Calculated properties

crystal & space group & case & method & remark & result \\
\hline
In$_{2}$MgSe$_{2}$Te$_{2}$ & C2, no. 5 & - & LDA & - & volume 29.9 Å³/atom \\
NbTa$_{2}$CrC$_{4}$ & R3m, no. 160 & hafnium at the niobium position (Hf$_\text{Nb}$), 1/4 substitution & PBEsol+DMFT & - & largest persistent d-electron local moment in the paramagnet 1.577 μ_B; maximum instantaneous local moment of a d shell 2.375 μ_B \\
AlSc$_{2}$N & P6$_{3}$/mmc, no. 194 & carbon at the nitrogen position (C$_\text{N}$), C doping level: 12.5% & r2SCAN & - & near-Fermi-level density of states (DOS, window half-width ≈ 0.4 eV) 0.505 states/eV per atom \\
SnAu$_{4}$Ca$_{3}$ & R$\bar{3}$m, no. 166 & - & r2SCAN & - & a 5.025 angstrom; c-axis lattice parameter 24.78 angstrom \\
Rb2BaO2 & C2/m & F substituting for O, 1 in 14 & vdW-DF-cx & doubtful: it includes the strain energy of another functional's geometry & energy of substitution -1.86 eV \\
AlGaSc$_{2}$N$_{4}$ & I$\bar{4}$, no. 82 & neutral interstitial nitrogen (N$_\text{i}$), calculated in a cell of 32 atoms & r2SCAN & - & cell spin magnetic moment 1 μ_B; largest single-site spin moment (m$_{max}$) 0.180 μ_B \\
tetragonal STO & - & calcium at the strontium position (Ca$_\text{Sr}$), 1/8 substitution & PBEsol & - & a 5.468 angstrom; c-axis lattice parameter 7.810 angstrom; avg. dopant–NN distance (12 neighbors) 2.724 angstrom; volumetric strain based on volume per atom -0.698 % \\
Au$_{2}$Mg$_{4}$Ca & P4$_{2}$/mnm, no. 136 & - & v2-sregTM & - & calculated energy gap 0.00 eV \\